Formula	Symmetry	Functional	Reflectance at 450 nm [%]	Reflectance at 550 nm [%]	Reflectance at 633 nm [%]	Reflectance at 650 nm [%]
Ti2AgN	No. 59	r²SCAN	48	51	56	58
LaAgAl5	No. 123	r²SCAN	63	65	60	60